Task: estimate the r2SCAN+rVV10 result for the etch step *AsH2 + *AsH → *As + AsH3(g) (AsH3 forming from AsH2 and a neighbouring AsH; once the site has reacted with 3 HCl) on bare GaAs(110) (1.35 nm² cell) (remark: the product's form varies between like surfaces).
Answer: Δμ⊥ per cell (outward positive, post-step minus pre-step surface, any gas product gone) -0.23 e Å

Task: estimate the r2SCAN+rVV10 result for the etch step (*Ge)(*GeH)2Ge• + FNO(g) → (*Ge)(*GeH)2GeF + NO(g) (the dangling bond taking F from FNO) on H-covered Ge(110) with one adatom bound to each topmost Ge (1.36 nm² surface cell).
Answer: Δμ⊥ per cell (outward positive, post-step minus pre-step surface, any gas product gone) -0.14 e Å

Q: What does r2SCAN+rVV10 give for the reaction SiCl4(g) → SiCl3* + Cl* (dissociative adsorption; SiCl3 goes to the Si rest atom and Cl to the Si adatom) at an adatom and the nearest rest atom (bare Si and bare Si) on clean Si(111) 2×2 adatom structure (1.54 nm² supercell)?
A: The surface-normal dipole change per cell (outward positive), from the surface before the step to the adsorbed products is -0.19 e Å.

Task: estimate the r2SCAN+rVV10 result for the reaction O-Zr(NMe2)3* + H2O → O-Zr(NMe2)2(OH)* + HNMe2 (co-reactant's ligand exchange; following O-H* + Zr(NMe2)4 → O-Zr(NMe2)3* + HNMe2; the grafted Zr is bonded to one O and two OH of the surface) on (0001) surface of α-Al2O3, hydroxylated with 15.3 bridging OH per nm² (1.37 nm² supercell).
Answer: outward dipole of the supercell after the reaction and removal of any gaseous by-product, minus that of the pre-reaction surface -0.11 e Å

Task: estimate the r2SCAN+rVV10 result for the reaction O-H* + TiCp(NMe2)3 → O-Ti(C5H5)(NMe2)2* + HNMe2 (first ligand exchange) on α-cristobalite SiO2(101) surface with 4.9 single silanol groups/nm² (1.63 nm² supercell).
Answer: outward dipole of the supercell after the reaction and removal of any gaseous by-product, minus that of the pre-reaction surface 0.39 e Å